Task: estimate the r2SCAN result for ZnLiRbTe2 in P3m1, no. 156.
Answer: formation enthalpy -0.97 eV/atom

Q: What does PBEsol give for Sc2As in P-62m, no. 189?
A: The formation enthalpy is -1.02 eV/atom.

Task: estimate the r2SCAN+D3(BJ)-ATM result for AlInSrTe2Se2 in Pnc2, no. 30.
Answer: formation enthalpy -1.13 eV/atom

Task: estimate the RPA@r2SCAN result for AgHfGe in P-6m2, no. 187.
Answer: formation enthalpy -0.15 eV/atom

Q: What does r2SCAN give for LiCa2PSe in P4/mmm?
A: The formation enthalpy is -1.30 eV/atom.

Task: estimate the optB88-vdW result for PtSnS2SeTe in P1, no. 1 (remark: doubtful: it includes the strain energy of another functional's geometry).
Answer: formation enthalpy -0.37 eV/atom

Q: What does PET-MAD-S 1.6 (machine-learned potential) give for ScInK2S4 in P-3m1, no. 164?
A: The formation enthalpy is -1.62 eV/atom.

Q: What does AM05 give for Sr5Se4Te in I4/m, no. 87 (remark: doubtful: it includes the strain energy of another functional's geometry)?
A: The formation enthalpy is -1.96 eV/atom.

Task: estimate the SCAN+rVV10 result for TaSiC2 in R3m, no. 160.
Answer: formation enthalpy 0.04 eV/atom

Q: What does r2SCAN+rVV10 give for GeSe2O8 in C2/m, no. 12?
A: The formation enthalpy is -0.78 eV/atom.

Q: What does SCAN+rVV10 give for GeSiC3 in R-3m?
A: The formation enthalpy is 0.42 eV/atom.

Task: estimate the r2SCAN result for InYS3 in R3c, no. 161.
Answer: formation enthalpy -1.56 eV/atom

Task: estimate the LDA result for GaAl2As3 in Immm.
Answer: formation enthalpy -0.19 eV/atom

Q: What does LDA give for Sr4SbPBr2 in I-4m2, no. 119?
A: The formation enthalpy is -1.67 eV/atom.

Task: estimate the r2SCAN result for In3Ga2As3Sb2 in Imm2, no. 44.
Answer: formation enthalpy -0.30 eV/atom

Task: estimate the PBEsol result for CaMgS2 in R-3m, no. 166.
Answer: formation enthalpy -1.84 eV/atom